DFT results

PBEsol gives Ba2CuWO6 (I4/mmm) an energy of formation of -2.35 eV per atom.

SevenNet-l3i5 (machine-learned potential) predicts that IrPt (Cmmm) has an energy of formation of 0.18 eV per atom.